cesium strontium uranium selenide (Cs3Sr2USe6) (space group C2/m) / r2SCAN+rVV10 / electric field gradient V_zz at Sr: 2.51 ×10²¹ V/m² / EFG asymmetry parameter η at the Sr site: 0.23 / modulus of the strontium nuclear quadrupole coupling e²Qq/h: 18.5 MHz / Sr NQR frequency ν_NQR (highest line): 3.07 MHz
Sr2GeAs2 (space group P2_1/c) / r2SCAN with spin–orbit coupling / band gap E_g including spin-orbit coupling (r2SCAN): 0.71 eV
La5Ni2Sn intermetallic (space group I4/mcm), Mössbauer signal from 119Sn nuclei / r²SCAN / Sn Mössbauer isomer shift with respect to CaSnO3 or SnO2: 1.83 mm/s / quadrupole splitting ΔE_Q of Sn: 0.35 mm/s / electric field gradient V_zz at Sn: -4.21 ×10²¹ V/m² / EFG asymmetry parameter η at the Sn site: 0.00
Re3N (space group P-6m2) / r²SCAN / ρλ figure of merit along the worst transport axis: 10.4 ×10⁻¹⁶ Ω m²
K2MnSe2S (space group P-1) / r2SCAN+rVV10 / average atomic basin volume of potassium from Bader analysis: 21.7 Å3 / average atomic basin volume of manganese from Bader analysis: 11.9 Å3 / average atomic basin volume of selenium from Bader analysis: 41.4 Å3 / average atomic basin volume of sulfur from Bader analysis: 32.4 Å3
LaSc2O2N (space group P-3m1) / r²SCAN / O 2p orbital occupancy per atom: 4.9 / centroid of the occupied O 2p PDOS (E_F = 0): -5.92 eV / N 2p orbital occupancy per atom: 4.3 / centroid of the occupied N 2p PDOS (E_F = 0): -4.21 eV
Ba2CuAg (space group Pmc21) / r²SCAN / electronic DOS at the Fermi energy: 0.62 per eV per atom
C17H11ClO2 (space group P2_1) / r2SCAN+rVV10 / electric field gradient V_zz at Cl: 35.5 ×10²¹ V/m² / EFG asymmetry parameter η at the Cl site: 0.16 / modulus of the chlorine nuclear quadrupole coupling e²Qq/h: 70.2 MHz / Cl NQR frequency ν_NQR (highest line): 35.2 MHz
molybdenum nickel silicide (Mo2Ni3Si) (space group Amm2) / r²SCAN / ħω_p: 2.47 eV / rms Fermi velocity ⟨v_F²⟩^(1/2): 1.98 ×10⁵ m/s / ρ_0 × λ: 17.2 ×10⁻¹⁶ Ω m² / lowest plasma frequency ω_p: 2.01 eV / maximum plasma frequency: 2.78 eV / resistivity × MFP along the best axis: 13.3 ×10⁻¹⁶ Ω m²
Y2Au4Zn intermetallic (space group C2/m) / r²SCAN / atomic volume: 20.7 Å3/atom
rubidium plutonium oxide (Rb6PuO6) (space group R-3) / r2SCAN+U / distance between the nearest plutonium and oxygen atoms: 2.11 Å / distance between the nearest rubidium and oxygen atoms: 2.73 Å
thallium molybdenum oxide (TlMo3O8) (space group C2/m) / r2SCAN+U shifted to the HSE06 gap / refractive index at 589 nm at 19° to the c axis: 2.24 / index of refraction at 6° to the b-axis for a wavelength of 589 nm: 2.37 / refractive index n at 22° from [100] (λ = 589 nm): 2.42
cesium rubidium copper fluoride (Cs2RbCu2F7) (space group I4/mmm) / r2SCAN+U / heat of formation: -2.47 eV atom⁻¹
SrMg3Zn intermetallic (space group P2_1/m) / r²SCAN / ħω_p: 3.94 eV / rms Fermi velocity ⟨v_F²⟩^(1/2): 5.65 ×10⁵ m/s / ρ_0 × λ: 19.8 ×10⁻¹⁶ Ω m² / lowest plasma frequency ω_p: 3.49 eV / maximum plasma frequency: 4.29 eV / resistivity × MFP along the best axis: 17.6 ×10⁻¹⁶ Ω m²
cesium samarium telluride (CsSmTe2) (space group R-3m) / r2SCAN+rVV10 / ab-plane effective electron mass: 0.41 m_0 / electron effective mass along [001]: 0.62 m_0
zirconium platinum silicide (ZrPtSi3) (space group P2/m) / r²SCAN / C44: 87.7 GPa / C55: 84.1 GPa / C66: 74.3 GPa / C15: -20.4 GPa / C25: 13.1 GPa / C35: -11.0 GPa
chromium rhodium tungsten oxide (Cr2RhWO8) (space group Cmmm) / r2SCAN+U / C44: 115 GPa / C55: 119 GPa / C66: 42.4 GPa
C12H10Ho2O16 (space group P-1) / r2SCAN+rVV10 / electron effective mass for density of states calculations: 5.8 m_0 / effective conduction band density of states (300 K): 3.5e+20 cm^-3 / gap to the next-higher conduction band: 0.15 eV / effective mass of holes: 4.8 m_0 / hole DOS effective mass: 6.6 m_0 / effective density of states in the valence band at 300 K: 4.2e+20 cm^-3
Zr2Ni12P7 (space group P-6) / r²SCAN / ε_2 at 0.5 eV excluding the intraband (Drude) term: 99 / ε_2 at 0.75 eV excluding the intraband (Drude) term: 52 / ε_2 at 1 eV excluding the intraband (Drude) term: 37 / ε_2 at 1.25 eV excluding the intraband (Drude) term: 32 / ε_2 at 1.5 eV excluding the intraband (Drude) term: 23 / ε_2 at 2 eV excluding the intraband (Drude) term: 15
BaPdBi2 (space group Cmcm) / r2SCAN+rVV10 / distance between the nearest palladium and bismuth atoms: 2.72 Å / distance between the nearest barium and bismuth atoms: 3.68 Å
Sn6AsTe3Se2 (space group C2/m) / r2SCAN+rVV10 / real relative permittivity (n² − k²) at 633 nm: -16 / ε″(633 nm): 52
FeAl2 intermetallic (space group Pnma) / r²SCAN / magnetic moment: 0.00 μB/atom
Pd2Pt3Cu2 (space group C2/m) / r²SCAN / modulus of the copper nuclear quadrupole coupling e²Qq/h: 4.37 MHz / Cu NQR frequency ν_NQR (highest line): 2.36 MHz
Ba3Rh2HfO9 (space group P-3m1) / r²SCAN / C11: 292 GPa / C12: 118 GPa / C13: 110 GPa / C33: 294 GPa / C44: 78.5 GPa / C14: 8.6 GPa